{"formula": "Cd6Zn3MgS2Te8", "sg": "P1", "xc": "MACE-MPA-0 (machine-learned potential)", "formation energy [eV per atom]": -0.56}
{"formula": "PbCs3Sb3", "sg": "Cm", "xc": "GAM", "remark": "doubtful: it includes the strain energy of another functional's geometry", "formation energy [eV per atom]": -0.26}
{"formula": "BiIn5Te9", "sg": "Cm", "xc": "r2SCAN+D3(BJ)", "formation energy [eV per atom]": -0.36}
{"formula": "Hf2AuAs4", "sg": "P-4m2", "xc": "r2SCAN", "formation energy [eV per atom]": -0.65}